With DD-PBE0 on r2SCAN geometries, we obtain for one Mn interstitial in FSG (SiOF) with 7% F (charge 0, mean over cells) (remark: not checked against measurements; the glass is a bond-switching model) an energy barrier to migrate 10 Å from the most stable site of 2.52 eV.

Calculations on Ta_i in CDO (SiCOH), CH3/Si = 2/3 (charge 0, mean over cells) with r2SCAN+rVV10 on r2SCAN geometries (remark: not checked against measurements; the glass is a bond-switching model; a saddle is unconfirmed; a lower path may be missing; an electronic state is unsure; charge or spin leaves the guest in some cells) yield an energy barrier to migrate 10 Å from the most stable site of 5.57 eV.

With r²SCAN, we obtain for an extra In atom in amorphous HfO2 (charge +3, mean over cells) (remark: not checked against measurements; a learned potential made the glass; a lower path may be missing) an energy barrier to migrate 10 Å from the most stable site of 3.75 eV.

With r2SCAN+rVV10 on r2SCAN geometries, we obtain for W_i in amorphous HfAl2O5 (charge +4, mean over cells) (remark: not checked against measurements; a learned potential made the glass; a saddle is unconfirmed; a lower path may be missing) an energy barrier to migrate 10 Å from the most stable site of 6.69 eV.

Calculations on an extra K atom in amorphous HfO2 (charge +1, mean over cells) with r²SCAN (remark: not checked against measurements; a learned potential made the glass; a lower path may be missing; may be too low, as a lower state was found) yield an energy barrier to migrate 10 Å from the most stable site of 4.44 eV.

Calculations on Ag_i in amorphous In2O3 (charge +2, mean over cells) with DD-PBE0 on r2SCAN geometries (remark: not checked against measurements; a learned potential made the glass; charge or spin leaves the guest in some cells) yield an energy barrier to migrate 10 Å from the most stable site of 2.52 eV.

With HSE06 on r2SCAN geometries, we obtain for La_i in amorphous CaMgSi2O6 (charge +3, mean over cells) (remark: not checked against measurements; a learned potential made the glass; a lower path may be missing) an energy barrier to migrate 10 Å from the most stable site of 3.82 eV.

Calculations on Ru_i in amorphous La2Hf2O7 (charge +1, mean over cells) with r2SCAN+rVV10 on r2SCAN geometries (remark: not checked against measurements; a learned potential made the glass; a lower path may be missing) yield an energy barrier to migrate 10 Å from the most stable site of 2.23 eV.

Calculations on Zn_i in a-SiOCN:H (11% H) (charge 0, mean over cells) with HSE06 on r2SCAN geometries (remark: not checked against measurements; the glass is a bond-switching model; a lower path may be missing; an electronic state is unsure) yield an energy barrier to migrate 10 Å from the most stable site of 2.77 eV.

With DD-PBE0 on r2SCAN geometries, we obtain for Ru_i in amorphous Si4O5N2 (charge 0, mean over cells) (remark: not checked against measurements; a learned potential made the glass; charge or spin leaves the guest in some cells; a lower path may be missing) an energy barrier to migrate 10 Å from the most stable site of 2.49 eV.

With r2SCAN+rVV10 on r2SCAN geometries, we obtain for Ag_i in amorphous HfSiO4 (charge +1, mean over cells) (remark: not checked against measurements; a learned potential made the glass) an energy barrier to migrate 10 Å from the most stable site of 1.29 eV.

Calculations on one extra Rh atom in carbon-doped silicon oxide (SiCOH) with a 1:3 methyl-to-Si ratio (charge +1, mean over cells) with PBEsol on r2SCAN geometries (remark: not checked against measurements; the glass is a bond-switching model) yield an energy barrier to migrate 10 Å from the most stable site of 0.85 eV.

Calculations on Ag interstitial in hydrogenated amorphous silicon carbonitride (a-SiCN:H, 39 at.% H) (charge 0, mean over cells) with r²SCAN (remark: not checked against measurements; the glass is a bond-switching model) yield an energy barrier to migrate 10 Å from the most stable site of 0.69 eV.

With r2SCAN+rVV10 on r2SCAN geometries, we obtain for an extra Mn atom in organosilicate glass (SiCOH) with one methyl group to each Si (charge +1, mean over cells) (remark: not checked against measurements; the glass is a bond-switching model) an energy barrier to migrate 10 Å from the most stable site of 1.07 eV.

With DD-PBE0 on r2SCAN geometries, we obtain for an extra Rh atom in amorphous LaAlO3 (charge +1, mean over cells) (remark: not checked against measurements; a learned potential made the glass) an energy barrier to migrate 10 Å from the most stable site of 2.90 eV.

Calculations on an extra Ru atom in amorphous SnO2 (charge +4, mean over cells) with r²SCAN (remark: not checked against measurements; a learned potential made the glass; charge or spin leaves the guest in some cells; an electronic state is unsure; a saddle is unconfirmed; a lower path may be missing) yield an energy barrier to migrate 10 Å from the most stable site of 8.20 eV.

With HSE06 on r2SCAN geometries, we obtain for Ir_i in amorphous Si4O5N2 (charge 0, mean over cells) (remark: not checked against measurements; a learned potential made the glass) an energy barrier to migrate 10 Å from the most stable site of 3.86 eV.

With DD-PBE0 on r2SCAN geometries, we obtain for Ca_i in amorphous Si2N2O (charge 0, mean over cells) (remark: not checked against measurements; a learned potential made the glass; the guest binds to a flaw of the glass in some cells; a lower path may be missing; the glass settles at the lowest site, which raises the barrier) an energy barrier to migrate 10 Å from the most stable site of 3.66 eV.

Calculations on Rh_i in amorphous MgAl2O4 (charge +1, mean over cells) with HSE06 on r2SCAN geometries (remark: not checked against measurements; a learned potential made the glass; a lower path may be missing) yield an energy barrier to migrate 10 Å from the most stable site of 2.16 eV.

With r²SCAN, we obtain for an extra Au atom in organosilicate glass (SiCOH) with one methyl group to each Si (charge 0, mean over cells) (remark: not checked against measurements; the glass is a bond-switching model; a saddle is unconfirmed; a lower path may be missing) an energy barrier to migrate 10 Å from the most stable site of 1.21 eV.

Calculations on Ru_i in a-SiOCN:H (11% H) (charge 0, mean over cells) with HSE06 on r2SCAN geometries (remark: not checked against measurements; the glass is a bond-switching model; a saddle is unconfirmed; an electronic state is unsure; a lower path may be missing) yield an energy barrier to migrate 10 Å from the most stable site of 2.38 eV.

With DD-PBE0 on r2SCAN geometries, we obtain for an extra yttrium atom in CH2-bridged organosilicate glass (SiCOH) with a CH2 bridge fraction of 0.25 (charge +1, mean over cells) (remark: not checked against measurements; the glass is a bond-switching model; a lower path may be missing) an energy barrier to migrate 10 Å from the most stable site of 3.58 eV.

With DD-PBE0 on r2SCAN geometries, we obtain for Ni_i in amorphous SnO2 (charge +3, mean over cells) (remark: not checked against measurements; a learned potential made the glass; a saddle is unconfirmed; a lower path may be missing) an energy barrier to migrate 10 Å from the most stable site of 3.11 eV.

With DD-PBE0 on r2SCAN geometries, we obtain for Ir_i in amorphous ZrO2 (charge 0, mean over cells) (remark: not checked against measurements; a learned potential made the glass; a lower path may be missing) an energy barrier to migrate 10 Å from the most stable site of 2.63 eV.

With PBEsol on r2SCAN geometries, we obtain for an interstitial Ag atom in amorphous hydrogenated silicon nitride, a-SiN:H, containing 20 at.% H (charge 0, mean over cells) (remark: not checked against measurements; the glass is a bond-switching model; charge or spin leaves the guest in some cells; the glass settles at the lowest site, which raises the barrier) an energy barrier to migrate 10 Å from the most stable site of 1.70 eV.

With PBEsol on r2SCAN geometries, we obtain for Rh interstitial in hydrogenated amorphous silicon carbonitride (a-SiCN:H, 21 at.% H) (charge 0, mean over cells) (remark: not checked against measurements; the glass is a bond-switching model; the guest binds to a flaw of the glass in some cells; a saddle is unconfirmed) an energy barrier to migrate 10 Å from the most stable site of 2.50 eV.

Calculations on Sn_i in amorphous TiO2 (charge +4, mean over cells) with DD-PBE0 on r2SCAN geometries (remark: not checked against measurements; a learned potential made the glass; a lower path may be missing) yield an energy barrier to migrate 10 Å from the most stable site of 3.00 eV.

With r2SCAN+rVV10 on r2SCAN geometries, we obtain for Zn_i in amorphous Ta3N5 (charge +2, mean over cells) (remark: not checked against measurements; a learned potential made the glass; a lower path may be missing) an energy barrier to migrate 10 Å from the most stable site of 2.91 eV.

Calculations on W_i in amorphous GeSe (charge +1, mean over cells) with r2SCAN+rVV10 on r2SCAN geometries (remark: not checked against measurements; a learned potential made the glass; charge or spin leaves the guest in some cells; a saddle is unconfirmed; a lower path may be missing) yield an energy barrier to migrate 10 Å from the most stable site of 4.16 eV.

With DD-PBE0 on r2SCAN geometries, we obtain for an extra Ir atom in amorphous SiOₓ with x = 1.75 (charge 0, mean over cells) (remark: not checked against measurements; the glass is a bond-switching model) an energy barrier to migrate 10 Å from the most stable site of 3.65 eV.

Calculations on a single Mo impurity atom in densified SiO2 glass (charge +1, mean over cells) with DD-PBE0 on r2SCAN geometries (remark: not checked against measurements; the glass is a bond-switching model; an electronic state is unsure) yield an energy barrier to migrate 10 Å from the most stable site of 1.18 eV.

With DD-PBE0 on r2SCAN geometries, we obtain for an extra Ir atom in amorphous SiO2 with one OH group per six Si (charge 0, mean over cells) (remark: not checked against measurements; the glass is a bond-switching model; a lower path may be missing) an energy barrier to migrate 10 Å from the most stable site of 2.55 eV.